Compound; Case; Method; Remark; Result
methylated amorphous SiO2 (a model of SiOCH), with 2.8 Si-CH3 and 1.4 OH per nm²; WCl5 adsorbed, 1.45 nm² cell; r²SCAN+rVV10; "one patch of a glass that a learned potential made; the slab may have a lower form"; "closest approach of the molecule's W to any surface O atom 2.22 Å; closest approach of the molecule's Cl to any surface H atom 2.54 Å; adsorbate net charge from Bader analysis -0.07 e"
amorphous Al2O3 with 7.2 OH per nm²; WF6 adsorbed, 1.11 nm² cell; r²SCAN+rVV10; "includes a surface proton's move; one patch of a glass that a learned potential made; the slab has a lower form"; "closest approach of the molecule's W to any surface O atom 1.77 Å; closest approach of the molecule's F to any surface Al atom 1.92 Å; closest approach of the molecule's F to any surface H atom 1.41 Å; maximum W-F bond strain in the molecule on adsorption 14 %; adsorbate net charge from Bader analysis -0.68 e"
model native oxide of Cu: Cu₂O(100), bridging OH coverage 5.6 per nm²; WF6 adsorbed, 1.43 nm² periodic slab model; r²SCAN+rVV10; -; "closest approach of the molecule's W to any surface O atom 2.22 Å; closest approach of the molecule's F to any surface H atom 2.04 Å; maximum W-F bond strain in the molecule on adsorption 3 %; adsorbate net charge from Bader analysis -0.35 e"
amorphous HfO2 with 6.7 OH per nm²; WCl5 adsorbed, 1.19 nm² cell; r²SCAN+rVV10; "includes a rearrangement of the surface; one patch of a glass that a learned potential made"; "closest approach of the molecule's W to any surface O atom 1.79 Å; closest approach of the molecule's Cl to any surface Hf atom 2.73 Å; closest approach of the molecule's Cl to any surface H atom 2.26 Å; maximum W-Cl bond strain in the molecule on adsorption 13 %; adsorbate net charge from Bader analysis -0.49 e"